W4Si8N16Se3 (Pc) by r²SCAN+rVV10 => shear modulus μ 45 GPa, Young's modulus 112 GPa
CdP8Te (Pc) by r²SCAN+rVV10 => shear modulus μ 15 GPa, Young's modulus 39 GPa
U<sub>2</sub>Si (P6/mmm, #191) by r²SCAN => shear modulus μ 37 GPa, Young's modulus 102 GPa
CuH (F-43m), no spin by r²SCAN+rVV10 => shear modulus μ 38 GPa, Young's modulus 105 GPa
Pt<sub>5</sub>InAs (P4/mmm, #123) by r²SCAN => shear modulus μ 66 GPa, Young's modulus 179 GPa
ErVO<sub>4</sub> (erbium vanadate) (I4<sub>1</sub>/a, #88) by GGA-PBE => shear modulus μ 60 GPa, Young's modulus 159 GPa
Sm<sub>2</sub>MnRu<sub>2</sub>RhSi<sub>4</sub> (C222, #21) by r²SCAN => shear modulus μ 93 GPa, Young's modulus 230 GPa
RhIr<sub>3</sub>PbB<sub>4</sub> (P-1, #2) by GGA-PBE => shear modulus μ 70 GPa, Young's modulus 189 GPa
LaGa<sub>2</sub>Ge<sub>2</sub> (R-3m, #166), no spin by r²SCAN => shear modulus μ 34 GPa, Young's modulus 87 GPa
Zr<sub>4</sub>SnB<sub>2</sub>Te (P-6m2, #187) by r²SCAN => shear modulus μ 79 GPa, Young's modulus 193 GPa
GdNiZnGa<sub>3</sub> (Cmcm, #63) by r²SCAN+rVV10 => shear modulus μ 61 GPa, Young's modulus 153 GPa
Rb<sub>2</sub>PdO<sub>2</sub> (Immm, #71) by r²SCAN+rVV10 => shear modulus μ 29 GPa, Young's modulus 76 GPa